DFT results

| formula | system | functional | remark | trap energy E$_T$ − E$_V$ for the 0/-1 transition, with E$_V$ of 4H-SiC [eV] | trap energy E$_T$ − E$_V$ for the -1/-2 transition, with E$_V$ of 4H-SiC [eV] |
|---|---|---|---|---|---|
| an O vacancy near the interface of SiO2 on 4H-SiC(1-100) | 1.2 Å into the amorphous SiO2 from interface 2, at a site bonded to 2 Si | HISS | one site in one model; a metastable level in HSE06; the defect moves or rebonds away from this site; the same calculation in HSE06 missed its lab check | 2.88 | 2.87 |